Co3FeGeNi3 in No. 99, [100] axis strained by -3.6%, remaining dimensions unchanged / DFT (PBEsol) / average nearest-neighbor distance: 2.409 Å / minimum first-shell coordination distance d_min of Ge: 2.442 Å / largest Ge–ligand distance in the first coordination shell: 2.504 Å